First-principles data

Q: What does PET-OMat-S (machine-learned potential) give for HfZr2N3 (I4/mmm)?
A: The energy per atom referenced to the Cmcm atomic arrangement is -2.444 meV atom⁻¹.